DFT results

Task: estimate the PET-OMat-S (machine-learned potential) result for the orthorhombic LaIrIn₂ (010) surface (#63) (slab thickness = 15.3 Å).
Answer: surface energy 0.7 J/m2